HfZrB4 (Pmmm) was studied in DFT (PBEsol), where its density of states within about 0.2 eV of the Fermi level equals 0.093 states/eV per atom, its Drude plasma energy (mean over directions) equals 4.552 eV and its resistivity times mean free path, ρλ (mean over directions) equals 22.42 10⁻¹⁶ Ω m².
Within SevenNet-l3i5 (machine-learned potential), MgTaAu₂ (P4/mmm) is found to have a bulk modulus of 146 GPa.
CdHg2Te2Se (Cmc21) was studied in PET-OMAD-S (machine-learned potential), where its shear modulus (Hill average) equals 12.97 GPa, its Young's modulus (Hill average) equals 35.43 GPa, its highest zone-centre vibration of the computed cell equals 179.7 cm⁻¹, its Poisson's ratio (Hill average) equals 0.366, its longitudinal speed of sound in a polycrystal equals 2.909 km/s and its transverse speed of sound in a polycrystal equals 1.338 km/s.
Within PBEsol+SOC, LaY₂In (P4/mmm) is found to have a density of states within about 0.2 eV of the Fermi level of 0.983 states/eV per atom.
Within SOGGA, Li2BaSbP (I4mm) (on the lattice of Li2BaAsP) is found to have a calculated band gap of 0.00 eV.
Within r2SCAN meta-GGA, TiZrTa2Si2 (I4mm) is found to have a density of states within about 0.2 eV of the Fermi level of 0.462 states/eV per atom.
Within r2SCAN meta-GGA, ordered Ge₀.₅Si₃.₅C (R3m) is found to have a lattice constant a of 3.573 Å, a lattice constant c of 44.53 Å, a density of 2.968 g/cm³, a mean distance to the nearest neighbour of 2.122 Å, a shortest distance from C to its first shell of neighbours of 1.900 Å and a longest distance from C to its first shell of neighbours of 2.152 Å.
PdPtGe₂ (Pmn2₁) was studied in HSE06 hybrid DFT, where its volume equals 16.1 Å³/atom.
MgV₄AlC₂ (P6̄m2) was studied in MACE-MPA-0 (machine-learned potential), where its lowest optical phonon at the zone centre (negative if imaginary) equals 86.00 cm⁻¹.
In experiments on AlN (P63mc), the band gap is 6.2 eV (wurtzite, 298 K). Within HSE06 hybrid DFT, wurtzite AlN (P6₃mc) is found to have a calculated band gap of 5.63 eV.
Within HSE06 hybrid DFT, YCrF₆ (R3̄) is found to have a largest spin moment on one atom of 2.579 μB.
Within DFT (PBEsol), Ta₂Ru₂NiCo₃ (C2/m) is found to have a volume of 12.6 Å³/atom.
Within r2SCAN meta-GGA, AlBN2 (P-4m2) (+1.5% biaxial strain in the (110) plane) is found to have a lattice constant a of 2.804 Å, a lattice constant c of 4.173 Å, a density of 3.332 g/cm³, a mean distance to the nearest neighbour of 1.705 Å, a shortest distance from Al to its first shell of neighbours of 1.847 Å and a longest distance from Al to its first shell of neighbours of 1.847 Å.
SrAl₂C₂ (P3̄m1) was studied in PET-MAD-S 1.6 (machine-learned potential), where its shear modulus (Hill average) equals 102.3 GPa, its Young's modulus (Hill average) equals 236.3 GPa, its elastic constant C11 equals 261.5 GPa, its elastic constant C12 equals 44.09 GPa, its elastic constant C13 equals 47.61 GPa and its elastic constant C33 equals 227.5 GPa.
AlInWO₆ (P312) (+2% (101̄0) biaxial strain) was studied in r2SCAN meta-GGA (remark: without LO-TO splitting), where its top optical phonon equals 823 cm-1.
CuNi₂Co (P4/mmm) was studied in DFT (PBEsol) (remark: doubtful: the cell and its end members may not have kept one structure), where its energy of mixing from Ni3Co and Cu3Co in the Pm-3m structure equals 28.15 meV/atom.